First-principles data

| compound | symmetry | system | theory | remark | net magnetic moment [μB/atom] |
|---|---|---|---|---|---|
| AlCo2La | R-3m, no. 166 | lattice fixed to that of LaPd2Al | DFT (r2SCAN) | - | 0.81 |
| CrNiSe2 | P-31m | - | DFT (LDA) | not the ground state | 0.54 |
| MgNi2Zn3 | P6/mmm | on the lattice of MgPd2Zn3 | DFT (r2SCAN) | - | 0.00 |
| D022 Pd3V | I4/mmm, no. 139 | [100]–[001] shear strain: +1.5% | GAM | - | 0.47 |